Calculated properties

Calculations on RbMoO$_3$F (P2/m, no. 10) with DFT (LDA) yield a net spin moment of 0.0 μ_B/atom. With r2SCAN+rVV10, we obtain for CsTaB6O12 (R-3c) a density of 4.06 g/cm^3, an E$_{compound}$ − E$_{competing}$ phases of 26 meV atom⁻¹ and a cohesive energy E$_c$ of 6.76 eV atom⁻¹. With r2SCAN+rVV10, we obtain for KMnSb (Cmcm) a separation ΔE between the top valence band and the next lower band at the hole band edge of 0.16 eV, a closest approach in energy of the next band to the lowest conduction band in the vicinity of the CBM of 0.00 eV and a smallest separation ΔE$_{min}$ to the next band for near-edge hole states of 0.10 eV. Calculations on Cs$_3$Hg$_2$F$_7$ (cesium mercury fluoride) (I4/mmm, no. 139) with r2SCAN+rVV10 yield an average volume per atom of 21 Å³ per atom. With r2SCAN+rVV10, we obtain for CsScSe$_2$ (cesium scandium selenide) (R-3m, no. 166) a lowest zone-centre optical mode frequency of 63 cm^-1 and a highest zone-centre vibrational frequency including the LO shift of 292 cm^-1. With DFT-r2SCAN, we obtain for MgPt2Al4 (R-3m) an average volume per atom of 16 Å³ per atom. Calculations on rubidium tetrachloroplatinate (P4/mmm) with r2SCAN+rVV10 yield a calculated E$_P$ at the smallest direct gap of 0.00 eV. Calculations on TaO$_2$ (tantalum dioxide) (P-42$_1$m, no. 113) with r2SCAN+rVV10 yield a net spin moment of 0.0 μ_B/atom.